Calculated properties

r2SCAN gives substitutional B on the W site in amorphous W₂C (averaged over sites) (remark: not checked against measurements; a learned potential made the glass; sites were chosen for an easy hop of the host's atom) a barrier to hop into a neighbouring W vacancy of 1.06 eV.
RPBE ΔSCF on r2SCAN+rVV10 geometries gives a Cl atom (in ClH2Si; bonded to Si; accepting 2 H bonds from N) of the adsorbed product of the step N-H* + SiH2Cl2 → N-SiH2Cl* + HCl on NH-terminated TiN(111) (1 ML of NH on the sites of the next N layer) (coverage 1.08 × 10¹⁴ cm⁻²) (remark: its lab check passed, but had no case like this; an idealized termination; the product may have lower forms; the hole is probably overscreened in this small cell) a core-level Cl 2p3/2 binding energy (from the Fermi level, calibrated to one measured line) of 200.27 eV.
CCSD(T) with measured sublimation enthalpies predicts that the reaction Cu(P(CH3)3)Cp(g) + 1/2 HCOOH(g) → Cu(s) + CpH(g) + P(CH3)3(g) + 1/2 CO2(g) has a reaction enthalpy at 298 K of 0.19 eV.
LAK ΔSCF on r2SCAN geometries gives an In atom (neighbours O at 2.13, 2.16, 2.18, 2.21 and 2.61 Å; H at 1.81 Å; nearest metal In at 3.24 Å; 1.81 Å from the defect) at interstitial H (charge -1; as H on metal; nearest metals In at 1.8 Å, In at 1.9 Å, In at 3.0 Å, In at 3.4 Å and Zn at 3.7 Å) in amorphous In-Zn oxide (In:Zn = 2:1) (remark: not checked against measurements; a learned potential made the glass; usually not the lowest form at this charge; includes a lasting rearrangement of the glass; without the cell's charged background, about 0.2 eV higher per unit of positive charge) a core-level In 3d binding-energy shift (relative to its element's mean in the defect-free film) of 0.10 eV.
HSE06-D3(BJ)//r2SCAN+rVV10 predicts that the reaction Si2Cl6 → SiCl3* + SiCl3* (dissociative adsorption; SiCl3 = trichlorosilyl) on uncovered MgO(100) surface (1.41 nm² surface cell) (remark: not checked against measurements; that state lies past the path's highest saddle) has an adsorption energy before reaction (negative if bound) of -2.37 eV.
HSE06 predicts that Mg on B's site next to a vacancy of N in BN in F-43m (charge +1, spin 1/2, about C3v symmetry, nucleus: B with 4 N at 1.55 to 1.57 Å, 2.58 Å from the atom with the most spin, mean of 3 alike) has a net spin on the atom (in its Voronoi cell) of 0.003 electrons, a net s spin on the atom (in its PAW sphere) of 0.001 electrons and a net p spin on the atom (in its PAW sphere) of 0.002 electrons.
transition-state theory on rev-vdW-DF2//r2SCAN+rVV10 gives the reaction AsH3(g) + Cl* → AsH2* + HCl(g) (exchange with a surface group; the two bonds swap partners) at a surface Sn atom next to Ge on chlorine-terminated Ge(001)-2×1 surface (2.56 nm² surface cell) (remark: not checked against measurements) a log10 of the rate of crossing the barrier in s⁻¹ (from the gas at 1 Torr, per free site, 300 °C) of -3.4, a log10 of the rate of crossing the barrier in s⁻¹ (from the gas at 1 Torr, per free site, 400 °C) of -2.5 and a log10 of the rate of crossing the barrier in s⁻¹ (from the gas at 1 Torr, per free site, 500 °C) of -1.9.
r2SCAN+rVV10 predicts that a C atom (in a molecule with no bond to the surface; bonded to 3 H and C; one of 2 alike) of intact adsorbed 3-hexyne on α-Al₂O₃ (0001) (hydroxylated, bridging OH: 15.3 nm⁻²) (coverage 0.73 × 10¹⁴ cm⁻²) has a bond length C-H of 1.09 Å, a bond length C-C of 1.53 Å and a height above the adsorbate-free surface's top heavy atom of 3.1 Å.
DD-PBE0 on HSE06 geometries predicts that the point defect Mn_Zr in m-ZrO₂ (charge -1, spin 2, about C1 symmetry, nucleus: Zr with 7 O at 2.05 to 2.28 Å, 3.13 Å from the atom with the most spin) (remark: hardly checked against measurements for such a metal; the isotropic part lacks core polarization) has an axial ⁹¹Zr hyperfine coupling b (A∥ = a + 2b) of -0.43 MHz.
PBEsol gives one rhenium atom adsorbed on a 1T-phase PtSe₂ monolayer (adsorption only, no surface reaction) (remark: the same calculation in r2SCAN+rVV10 missed its lab check; rests on an intact structure that is metastable against reacting with the surface) a binding energy against the free atom (positive if bound) of 3.01 eV.
HISS gives an N vacancy with added 2 F near the interface of Al2SiO5 on GaN(0001) (1.5 Å into the GaN from interface 1, the Ga face, (0001), of GaN against Al2SiO5) (remark: one site in one model; the defect moves or rebonds away from this site; includes a wider rearrangement of the stack; not checked against measurements) a binding energy (positive if bound) relative to 2 free F atoms (Fermi level at the VBM of GaN) of 3.46 eV and a binding energy (positive if bound) relative to 2 free F atoms (Fermi level at mid-gap of GaN) of 7.52 eV.
ωB97M-V/C-PCM//B3LYP-D4 gives the attack of H₃PO₄(aq) that breaks the Si–N bond of Si(NH₂)₂(OH)-NHSiH₃ (a cluster representing silicon nitride) (associative path, 1 extra explicit water, 1 M etchant) (remark: this method missed its lab check; no saddle was found, so a constrained structure stands in for it) a Gibbs energy of the fourth transition state relative to the separated reactants (Si-N breaks, 25 °C) of -29.2 kJ/mol.
PBEsol predicts that Si-doped monoclinic Hf₀.₂₅Zr₀.₇₅O₂ (P21/c) with 3.12% of cation sites substituted (zero pressure, one Zr₂₄Hf₇SiO₆₄ SQS) (remark: not checked against measurements) has a shortest edge of the pseudocubic cell of 5.135 Å, a middle edge of the pseudocubic cell of 5.173 Å and a longest edge of the pseudocubic cell of 5.316 Å.
rev-vdW-DF2 predicts that an ordered monolayer of the phosphonic acid C12H24F3O3P (R-PO(OH)2 → RPO3H* + ½ H2, R = 12,12,12-trifluorododecyl) on clean Ir(111) (grafting density 4.49 molecules/nm², 2 per simulation cell) has a number of gauche bonds in the tails of 0 per cell, a mean number of bonds to the surface of 2 per molecule and a mean bond length from the molecule's O to the surface's Ir of 2.16 Å.
HSE06 on r2SCAN geometries predicts that a Zn atom (bonded to 4 O at 1.87 to 2.11 Å) in non-crystalline In-Zn oxide of metal composition In:Zn = 1:1 (no defects, quench #5) (remark: such values missed their lab check; a learned potential made the glass) has a quadrupole coupling C_Q of ⁶⁷Zn of 31.8 MHz.
r2SCAN molecular dynamics predicts that a primary O recoil in Si₂N₂O (sinoite (c < b < a), bonded to 2 Si, 200-atom model, 0 K, kick ~3° from [100], 18° from aiming at a bonded neighbour, trajectory line 0.5 Å from the Si atom 1.6 Å ahead, 35.7 eV knock-on, one trajectory) has a kinetic energy of the struck atom (at 2.71 fs) of 23.21 eV, a kinetic energy of the struck atom (at 3.84 fs) of 11.71 eV, a kinetic energy of the struck atom (at 5.9 fs) of 7.69 eV, a kinetic energy of the struck atom (at 8.6 fs) of 9.41 eV, a kinetic energy of the struck atom (at 12.56 fs) of 7.94 eV and a kinetic energy of the struck atom (at 19.15 fs) of 7.18 eV.
r2SCAN on HSE06 geometries gives the Zn_Al–Ti_Al complex in wurtzite AlN in #186 (charge -1, spin 1/2, about Cs symmetry, nucleus: Ti with 4 N at 1.90 to 2.10 Å, part of the defect and with the most spin) (remark: not checked against measurements) a quadrupole coupling eQVzz/h of ⁴⁷Ti of 25.3 MHz.
PBEsol gives a single Co adatom on bare rutile TiO2(110) (remark: the same calculation in r2SCAN+rVV10 missed its lab check on metal adatoms; the adatom is metastable, as it's lower once it enters or rearranges the surface; depends on the slab's thickness) an adsorption energy from the free atom (negative if bound) of -3.326 eV.
r2SCAN-D4/SMD//B3LYP-D4 with 12 explicit outer waters predicts that the complexation of aqueous [CrO₂(OH)₂] by C₄H₆O₆ to form [CrO₂(C₄H₅O₆)(OH)] with loss of H₂O (ligand, in any protonation state: L-tartrate) (remark: not checked against measurements, and ωB97M-V/SMD's mean absolute error on binding constants is 2.5 log units; a species often fell apart among outer waters) has a log10 of the equilibrium constant at 25 °C of 2.0.
PBEsol predicts that Ni replacing Cu at the coincident-site interface formed by Al-terminated θ-CuAl₂(001) and O-terminated α-quartz SiO₂(0001) (area per solute 1.08 nm², supercell with 3:5 surface cells, rotation angle 15°, in-plane strains in SiO₂ of 3.5% and -0.4%) (remark: the same calculation in r2SCAN missed its lab check; an idealized interface, with no sites tried inside the SiO2; the partner has distorted; the conductor would break within itself first; the fracture surfaces are metastable; the bare oxygen-rich face may have a lower form) has a Rice-Wang change in the work of separation per solute atom (negative if embrittling) (solute on the CuAl2 fracture surface) of 0.15 eV.
r2SCAN + Kubo-Greenwood on PBEsol geometries gives Al lattice sites left vacant at random in YAl in #63 (c = 6.2/100 per lattice site, or 12% relative to Al sites only, static ions, directional average) (remark: even the perfect host changes shape in PBEsol, so it may not keep this structure; many defects may have changed form on relaxing; a cell changed shape, which a film might not allow; not fully relaxed) a residual resistivity of 132 μΩ cm and a residual resistivity per defect concentration of 21 μΩ cm per % of sites.
HSE06 predicts that the point defect Ga_Ge in argutite (GeO₂) (charge 0, spin 1/2, about Cs symmetry, nucleus: O with 3 Ge at 1.87 to 1.93 Å, 2.6 Å from the atom with the most spin, mean of 2 alike) has an isotropic ¹⁷O hyperfine coupling a of -2.33 MHz, an axial ¹⁷O hyperfine coupling b (A∥ = a + 2b) of -5.05 MHz, a quadrupole coupling eQVzz/h of ¹⁷O of 7.51 MHz, a field-gradient asymmetry η of 0.05, a net spin on the atom (in its Voronoi cell) of 0.024 electrons and a net s spin on the atom (in its PAW sphere) of 0.001 electrons.
HSE06 on r2SCAN geometries predicts that F-43m InSb containing 9.0×10²⁰ cm⁻³ of Ge_Sb defects (6.25% of Sb sites) (periodically repeated neutral impurity, at the pure host's r2SCAN+rVV10 lattice constants, SOC not included) (remark: not checked against measurements) has a Fermi level below the valence band edge (undoped host with as many holes in rigid bands) of 0.313 eV and a density of states at the Fermi level (undoped host with as many holes in rigid bands) of 4.7e+21 per eV per cm³.
r2SCAN gives C on Si's site with added F near the interface of nitrided SiO2 on the polar faces of 4H-SiC (nitrided SiO₂/4H-SiC interface 1 (Si face, (0001)), 3.2 Å into the 4H-SiC) (remark: one site in one model; the passivant doesn't stay bonded at the defect; not checked against measurements) a binding energy (positive if bound) relative to interstitial F 7.3 Å into the 4H-SiC (Fermi level at the VBM of 4H-SiC) of 2.14 eV.
PBEsol on HSE06 geometries gives the Nb_Hf–Lu_Hf complex in m-HfO₂ (charge +1, spin 1/2, about C1 symmetry, nucleus: O with 3 Hf at 2.06 to 2.16 Å, 2.65 Å from the atom with the most spin) an isotropic ¹⁷O hyperfine coupling a of -7.13 MHz, an axial ¹⁷O hyperfine coupling b (A∥ = a + 2b) of -14.3 MHz and a net spin on the atom (in its Voronoi cell) of 0.092 electrons.
r2SCAN predicts that an O atom (bonded to 2 In and 1 Ga; 2.81 Å from the defect) at an O vacancy holding one H (charge -1; as H on metal; the missing O was bonded to 2 In, 1 Ga and 1 Zn; nearest metals In at 2.1 Å, Zn at 2.1 Å, Ga at 2.3 Å, In at 2.9 Å and Ga at 3.4 Å) in amorphous oxide with a metal composition of In:Ga:Zn = 2:3:1 (remark: such values missed their lab check; a learned potential made the glass; it may ionize in a larger cell; metals trap two of the electrons, and in HSE06 such forms are almost never as stable as charge +1) has a quadrupole coupling C_Q of ¹⁷O of 5.38 MHz and a field-gradient asymmetry η of 0.61.
r2SCAN + Landauer transport gives Sn at the Σ3(112)[11̄0] symmetric tilt GB in fcc Rh (sitting substitutionally on Rh positions, solute excess counted as 2.83 solute atoms per nm²) (remark: this method missed its lab check on pure metals' clean boundaries; may not be converged) a specific resistance added to the clean boundary's of 0.126 fΩ m², a specific resistance of 0.494 fΩ m², a mean electron reflection probability of 53.3 % and a Landauer conductance per area of 1.080 ×10¹⁵ S/m².
r2SCAN predicts that fcc Al symmetric tilt Σ5 (210)/[001] GB with Ni solute (solute concentration at the boundary of 1 atom/0.89 nm²) (remark: not checked against measurements; may depend on the cell's size) has a free-surface segregation energy from a substitutional site in bulk Al (negative if bound) (solute at its most stable site on either fracture surface) of -0.07 eV.
LAK on r2SCAN geometries gives an O atom (bonded to 4 In and 1 Zn; to 3 In and 1 Zn without the defect; 2.56 Å from the defect) at an O vacancy holding one H (charge +1; as H on metal; the missing O was bonded to 2 In and 2 Zn; nearest metals In at 1.8 Å, In at 2.1 Å, Zn at 2.4 Å, Zn at 2.7 Å and Zn at 2.9 Å) in amorphous In-Ga-Zn oxide (In:Ga:Zn = 5:1:6) (remark: such values missed their lab check; a learned potential made the glass; includes a lasting rearrangement of the glass) a quadrupole coupling C_Q of ¹⁷O of 1.25 MHz.
r2SCAN gives vacancy-mediated zinc diffusion in AuAl₂ in #225 (at an Al lattice site with a paired Al vacancy, rich limits bounded by the pure elements or by spontaneously forming vacancies, no competing compounds included) (remark: this method missed its lab check; diffusion in real samples may be far faster) an activation energy of diffusion with equilibrium vacancies (Au-rich) of 2.24 eV and an activation energy of diffusion with equilibrium vacancies (Al-rich) of 2.96 eV.
r2SCAN+rVV10//rev-vdW-DF2 gives the reaction AlH2(Me-amd)* → AlH2* + Me-amd* on Al-terminated NiAl(100) (Me-amd: N,N'-dimethylacetamidinate) (remark: the same calculation in rev-vdW-DF2 missed its lab check; the barrier may be far too high, as the path may not begin at the reactant's lowest pose) an activation barrier from the adsorbed reactant of 0.91 eV and an energy of the transition state relative to the gas-phase reactant of -3.11 eV.
r2SCAN predicts that an O atom (bonded to 1 In, 1 Ga and 2 Zn; 2.85 Å from the defect) at interstitial H (charge +1; as a hydroxyl; nearest metals In at 2.4 Å, Zn at 2.5 Å, Zn at 2.6 Å, In at 2.6 Å and In at 2.6 Å) in amorphous oxide with a metal composition of In:Ga:Zn = 3:1:1 (remark: such values missed their lab check; a learned potential made the glass; the sign means little, as η is near 1) has a quadrupole coupling C_Q of ¹⁷O of 1.89 MHz and a field-gradient asymmetry η of 0.91.